Simulation summary

When the reaction CH2C(O)O* → CH2* + CO2* on Mo(111) is calculated with RPBE//rev-vdW-DF2, the forward activation barrier from the adsorbed reactant is 1.27 eV.
When the elementary step CH3N* + * → CH2N* + H* on Co(0001) is calculated with r2SCAN+rVV10//rev-vdW-DF2 (remark: the same calculation in rev-vdW-DF2 missed its lab check), the forward activation barrier from the adsorbed reactant is 0.63 eV.
When the reaction Ni(dmap)* → Ni* + dmap* on Al/Ni-terminated NiAl(110) (dmap: 1-dimethylamino-2-propoxide) is calculated with RPBE//rev-vdW-DF2, the forward activation barrier from the adsorbed reactant is 0.94 eV.
We ran optB88-vdW//rev-vdW-DF2 on the elementary step CHCO* + * → CHC* + O* on Pt(111) (remark: the same calculation in rev-vdW-DF2 missed its lab check) and found that its forward activation barrier from the adsorbed reactant is 2.91 eV.
When the dissociation of adsorbed C2H4 into adsorbed CH2CH and H on CH-precovered Ru(0001) (9.8 CH per nm²) (1.02 nm² cell) is calculated with optB88-vdW//rev-vdW-DF2 (remark: the same calculation in rev-vdW-DF2 missed its lab check on clean surfaces' barriers), the forward activation barrier from the adsorbed reactant is 0.60 eV, the reverse reaction barrier with respect to separately adsorbed products is 0.82 eV and the ΔE_TS relative to the clean surface (gas-phase reference for both) is 0.62 eV.
When the reaction CN* → C* + N* on Si-terminated ZrSi2(021) (axes c < a < b) is calculated with optB88-vdW//rev-vdW-DF2 (remark: the same calculation in rev-vdW-DF2 missed its lab check), the forward activation barrier from the adsorbed reactant is 1.55 eV.
We ran RPBE//rev-vdW-DF2 on the W(CH3)_ads → W_ads + CH3_ads step on Si-terminated WSi2(112) with the tetragonal structure (remark: the saddle has no imaginary mode on a rigid slab; an earlier saddle may be higher) and found that its forward activation barrier from the adsorbed reactant is 0.47 eV.
We ran r2SCAN+rVV10//rev-vdW-DF2 on the reaction SiH(CH3)3* → Si(CH3)3* + H* on Ir(111) (remark: the same calculation in rev-vdW-DF2 missed its lab check; the path may rise further; it probably has a faster way to split; only an estimate, as no saddle converged) and found that its forward activation barrier from the adsorbed reactant is 0.15 eV and its apparent activation barrier, referenced to the gas-phase reactant is -0.41 eV.
When the fragmentation of surface-bound SiCl2OCH(CH2N(CH3)2)(CH3) into SiCl2 and 1-dimethylamino-2-propanolate (dmap) adsorbates on NiSi2(111) with silicon termination (dmap: 1-dimethylamino-2-propoxide) is calculated with RPBE//rev-vdW-DF2, the forward activation barrier from the adsorbed reactant is 0.73 eV.
We ran RPBE//rev-vdW-DF2 on Cl atom transfer from adsorbed SiHCl to the Si-terminated CoSi2(111) surface, leaving SiH* (remark: the barrier may be too low, as DFT didn't follow the whole path) and found that its forward activation barrier from the adsorbed reactant is 0.89 eV.
When CCCC(ads) → 2 C2(ads) on TaSi2(10-12) with Si termination is calculated with rev-vdW-DF2 (remark: this method missed its lab check), the forward activation barrier from the adsorbed reactant is 1.43 eV.
When Cu(P(CH3)3)(acac) dissociation to Cu(acac) + P(CH3)3 (all species adsorbed on Cu(111)) (acac: acetylacetonate) is calculated with RPBE//rev-vdW-DF2 (remark: the reactant is unbound in this method, so this means little), the forward activation barrier from the adsorbed reactant is 0.61 eV.
When SiH3CH3_ads → SiH2CH3_ads + H_ads on silicon-terminated TiSi2(111) with the C54 structure is calculated with optB88-vdW//rev-vdW-DF2 (remark: the same calculation in rev-vdW-DF2 missed its lab check; only an estimate, as no saddle converged), the forward activation barrier from the adsorbed reactant is 0.09 eV and the apparent activation barrier, referenced to the gas-phase reactant is -0.33 eV.
When I atom transfer from adsorbed MoO2I2 to the Si-terminated (112) surface of tetragonal MoSi2, leaving MoO2I* is calculated with r2SCAN+rVV10//rev-vdW-DF2 (remark: the same calculation in rev-vdW-DF2 missed its lab check; the surface itself rearranges; the barrier may be too low, as DFT didn't follow the whole path), the forward activation barrier from the adsorbed reactant is 0.21 eV.
We ran r2SCAN+rVV10//rev-vdW-DF2 on the reaction Rh(C2H4)(Cp)* → Rh(C2H4)* + (Cp)* on Al/Rh-terminated RhAl(110) (remark: the same calculation in rev-vdW-DF2 missed its lab check) and found that its forward activation barrier from the adsorbed reactant is 0.45 eV.
When the reaction Sc(Me-amd)Cp2* → Sc(cyclo[CCHCHCHCH])(Me-amd)(Cp)* + H* on Al/Sc-terminated Al3Sc(111) (Me-amd: N,N'-dimethylacetamidinate) is calculated with r2SCAN+rVV10//rev-vdW-DF2 (remark: the same calculation in rev-vdW-DF2 missed its lab check; a lower path, on which other bonds change too, may exist), the forward activation barrier from the adsorbed reactant is 1.18 eV and the apparent activation barrier, referenced to the gas-phase reactant is -0.12 eV.
When the reaction Ru(dmbd)* → Ru(CH3C(CH2)C(CH2)CH2)* + H* on Al-terminated RuAl(100) (dmbd: 2,3-dimethylbutadiene) is calculated with r2SCAN+rVV10//rev-vdW-DF2 (remark: the same calculation in rev-vdW-DF2 missed its lab check; the barrier may be too low, as DFT didn't follow the whole path), the forward activation barrier from the adsorbed reactant is 0.89 eV.
When the reaction Ti(HF)NF3* → TiNF3* + HF* on N/Ti-terminated TiN(100) is calculated with optB88-vdW//rev-vdW-DF2 (remark: the same calculation in rev-vdW-DF2 missed its lab check; freeing the products takes more than this barrier; a reactant or product has no intact minimum), the forward activation barrier from the adsorbed reactant is 0.37 eV.
We ran RPBE//rev-vdW-DF2 on the elementary step SiH3CH3* → SiH2CH3* + H* at the Co/Si-terminated (100) surface of CoSi (remark: it probably has a faster way to split) and found that its forward activation barrier from the adsorbed reactant is 0.22 eV and its apparent activation barrier, referenced to the gas-phase reactant is -0.30 eV.
When the elementary step CHCHCHCHCHO* + * → CHCHCHCHCO* + H* on Rh(111) is calculated with RPBE//rev-vdW-DF2, the forward activation barrier from the adsorbed reactant is 0.35 eV.
We ran r2SCAN+rVV10//rev-vdW-DF2 on the reaction Mo(NH)Cl2* → Mo(HCl)NCl* on Mo/N-terminated β-Mo2N(001) (remark: the same calculation in rev-vdW-DF2 missed its lab check; only an estimate, as no saddle converged) and found that its forward activation barrier from the adsorbed reactant is 2.13 eV.
When the reaction CH3CN* → CH2CN* + H* on Ni(111) is calculated with rev-vdW-DF2 (remark: this method missed its lab check), the forward activation barrier from the adsorbed reactant is 0.94 eV and the apparent activation barrier, referenced to the gas-phase reactant is -0.65 eV.
When H atom transfer from adsorbed Ta(C2H5)(CH3)3Cl to the Al-terminated Al3Ta(110) surface, leaving Ta(C2H4)(CH3)3Cl* is calculated with rev-vdW-DF2 (remark: this method missed its lab check; the barrier may be far too high, as the path may not begin at the reactant's lowest pose; further bonds break past the saddle), the forward activation barrier from the adsorbed reactant is 0.86 eV.
We ran optB88-vdW//rev-vdW-DF2 on the AlCl₄* → AlCl₃* + Cl* step on the Al-terminated γ-TiAl(110) slab (remark: the same calculation in rev-vdW-DF2 missed its lab check) and found that its forward activation barrier from the adsorbed reactant is 0.02 eV.